DFT results

Calculations on F_P in zinc blende gallium(III) phosphide (relaxed off-site F configuration, +2 charge state) with DFT-PBEsol yield a distance from F to Ga (the 2 nearest Ga among the neighbors of F and of its starting site) of 2.06 Å, a stretching force constant between F and Ga (the 2 nearest Ga among the neighbors of F and of its starting site) of 1.8 eV/Å², a distance from F to Ga (the 3rd to 4th nearest Ga among the neighbors of F and of its starting site) of 3.25 Å and a stretching force constant between F and Ga (the 3rd to 4th nearest Ga among the neighbors of F and of its starting site) of -0.5 eV/Å². Calculations on H3PO4-assisted hydrolysis of the Si–O bond in Si(CH3)(OH)2-OSi(OH)3 (a low-k organosilicate cluster model) in aqueous solution (reactants plus 3 explicit H2O, etchant conc. 1 M, direct non-adduct route) with ωB97M-V/SMD//B3LYP-D4 (remark: this method missed its lab check) yield a Gibbs energy of the reactant complex relative to the separated reactants (25 °C) of 16.3 kJ/mol, a Gibbs energy of the transition state relative to the separated reactants (Si-O forms, Si-O breaks and 2 H transfers, 25 °C) of 85.7 kJ/mol and a Gibbs energy of the product complex relative to the separated reactants (25 °C) of 22.8 kJ/mol. As measured, Ta2Be (I4/mcm) has a = 5.997, c = 4.892 Å (CuAl2 type). With DFT (r2SCAN), we obtain for Ta2Be (I4/mcm) a lattice constant a of 6.0134 Å and a lattice constant c of 4.8921 Å. Calculations on SiCl2 on a (2×2)-O overlayer at hcp hollows on Ru(0001), θ_O = 1/4 ML (molecularly adsorbed at 0.99 per nm²) with rev-vdW-DF2 (remark: not checked against measurements; a bond of the surface opens) yield an adsorption energy (negative if bound) of -3.18 eV. With PBEsol ΔSCF on r2SCAN+rVV10 geometries, we obtain for a surface Ru atom (bonded to H, 6 Al and 4 Ru; 0.1 Å above the adsorbate-free surface's top heavy atom; one of 2 alike) beside reacted BuSH (split into C4H9S (on Ru) and H (on Ru)) on clean RuAl(110) (adsorbed at a surface density of 1.00 × 10¹⁴ per cm²) (remark: its lab check passed, but had no case like this; its calibration, in a metal, may not carry over; other products may be lower) a core-level Ru 3d5/2 binding energy (from the Fermi level, calibrated to one measured line) of 278.62 eV. Calculations on the CH2NH* fragmentation step giving CH2* + NH* on a NiAl(110) slab with an Al/Ni mixed termination with r2SCAN+rVV10//rev-vdW-DF2 (remark: not checked against measurements) yield a reaction energy (each species adsorbed separately) of -0.19 eV. Calculations on LaMg2Cu9 (P63/mmc) (r2SCAN structure) with PBEsol + Boltzmann transport with a constant mean free path (remark: the same calculation in r2SCAN missed its lab check) yield an apparent carrier density from the size of the mean Hall coefficient at 295 K of 3.16 ×10²² cm⁻³ and a Hall mobility at 295 K per nm of mean free path of 1.21 cm²/(V s). Calculations on the band of the bend of OH bonded to Si (the 2nd highest in wavenumber of 3 such; one mode per cell) at the reacting site after the step O-H* + Si(nPr)(OMe)3 → O-Si(nPr)(OMe)2* + MeOH on α-cristobalite SiO2(101) slab bearing 4.9 single silanols (≡Si-OH) per square nanometer of surface (cell covering 1.6 square nanometres) with rev-vdW-DF2 (remark: such values missed their lab check in r2SCAN+rVV10; the product may have lower forms) yield a harmonic wavenumber of 1002 cm-1.